Simulation summary

Co$_{24}$Pt$_5$ (I$\bar{4}$3m, No. 217), F$_{\mathrm{i}}$ / r2SCAN / F binding energy (one added atom) 0.30 eV / ΔV$_{rel}$(F_i) 12.9 Å3 / change in the cell's net magnetic moment due to a single fluorine interstitial 0.43 μ_B
Sc$_{11}$Ge$_{10}$ (I4/mmm, No. 139), F$_{\mathrm{i}}$ / r2SCAN / F binding energy (one added atom) 3.53 eV / ΔV$_{rel}$(F_i) 10.2 Å3 / change in the cell's net magnetic moment due to a single fluorine interstitial 0.00 μ_B
Ti$_3$SiN$_2$ (P6$_3$/mmc, No. 194), F$_{\mathrm{i}}$ / r2SCAN / F binding energy (one added atom) 1.48 eV / ΔV$_{rel}$(F_i) 8.9 Å3 / change in the cell's net magnetic moment due to a single fluorine interstitial 0.00 μ_B
Ca$_3$Ga$_2$Sn$_2$ (Immm, No. 71), F$_{\mathrm{i}}$ / r2SCAN / F binding energy (one added atom) 4.95 eV / ΔV$_{rel}$(F_i) 4.9 Å3 / change in the cell's net magnetic moment due to a single fluorine interstitial 0.00 μ_B